Simulation summary

According to bond-order (force field), ordered Cd$_{0.5}$Zn$_{0.5}$Te in R3m ((0001) biaxial strain, ε = -2.4%) has an energy relative to the unstrained cell of 7.298 meV/atom and a mean in-plane stress, positive in tension of -1.707 GPa.
According to PBE+D3, alpha-LiFeO2-type lithium indium oxide ((001) biaxial strain, ε = -2.4%) has an energy relative to the unstrained cell of 9.429 meV/atom and a mean in-plane stress, positive in tension of -5.627 GPa.
According to PBE+D3(BJ), ZrSnS2Se2 in Cm (+2.4% biaxial strain in the (100) plane, other dimensions held) has an energy relative to the unstrained cell of 9.520 meV/atom and a mean in-plane stress, positive in tension of 2.774 GPa.
According to LDA, Al2PAs in P3m1 (+1.2% biaxial strain in the (0001) plane) has an energy relative to the unstrained cell of 3.398 meV/atom and a mean in-plane stress, positive in tension of 2.111 GPa.
At the LDA level, MnIn$_{2}$TiO$_{6}$ in P$\bar{6}$m2 (uniaxial ε_[11$\bar{2}$0] = -3%, ε$_{⊥}$ = 0) (remark: doubtful) shows an energy relative to the unstrained cell of 10.80 meV/atom.
According to PBEsol, tantala (Ta$_{2}$O$_{5}$) in Pmmn (ε_[001] = +1.5%, uniaxial) has an energy relative to the unstrained cell of 3.081 meV/atom and a uniaxial stress, positive in tension of 4.737 GPa.
According to MACE-MPA-0 (machine-learned potential), ordered Mg$_{0.75}$Zn$_{0.25}$O in R$\bar{3}$m (uniaxial ε_[11$\bar{2}$0] = +1%, ε$_{⊥}$ = 0) has an energy relative to the unstrained cell of 0.892 meV/atom and a uniaxial stress, positive in tension of 2.893 GPa.
According to EAM (force field), FePt$_{2}$Cu in Pmmm (ε_[010] = +1%, uniaxial) has an energy relative to the unstrained cell of 0.391 meV/atom and a uniaxial stress, positive in tension of 1.000 GPa.
According to PBE, LaY$_{2}$ScO$_{6}$ in R3 (uniaxial ε_[11$\bar{2}$0] = +2%, ε$_{⊥}$ = 0) has an energy relative to the unstrained cell of 4.299 meV/atom and a uniaxial stress, positive in tension of 4.893 GPa.
At the PBEsol level, silver tetrafluoroaurate (AgAuF$_{4}$) in I4/mcm ((001) biaxial strain, ε = +2%) shows an energy relative to the unstrained cell of 1.370 meV/atom and a mean in-plane stress, positive in tension of 1.042 GPa.
At the CHGNet 0.3.0 (machine-learned potential) level, rock-salt LiCl in Fm-3m (-1% biaxial strain in the (001) plane) shows an energy relative to the unstrained cell of 0.556 meV/atom and a mean in-plane stress, positive in tension of -0.492 GPa.
At the PET-OMAD-S+D3(BJ) (machine-learned potential) level, anti-litharge copper iodide (uniaxial ε_[110] = +2%, ε$_{⊥}$ = 0) shows an energy relative to the unstrained cell of 1.274 meV/atom and a uniaxial stress, positive in tension of 0.863 GPa.
At the PBEsol level, HfWO$_{5}$ in Pm (ε_[001] = +1.2%, uniaxial) shows an energy relative to the unstrained cell of 0.479 meV/atom and a uniaxial stress, positive in tension of 0.933 GPa.
At the PET-OMat-S (machine-learned potential) level, a two-dimensional structure of Sn$_{2}$SiGeSe$_{8}$ (biaxial in-plane strain ε = +4.8%) shows an energy relative to the unstrained cell of 41.77 meV/atom and a mean in-plane stress, positive in tension of 3.112 N/m.
At the PW91 level, GaAlP2 in R3m (+4.5% biaxial strain in the (0001) plane) shows an energy relative to the unstrained cell of 44.54 meV/atom and a mean in-plane stress, positive in tension of 7.027 GPa.
At the MACE-MPA-0 (machine-learned potential) level, In$_{2}$GaAlSb$_{4}$ in Cm ((001) biaxial strain, ε = +3%) shows an energy relative to the unstrained cell of 12.23 meV/atom and a mean in-plane stress, positive in tension of 1.947 GPa.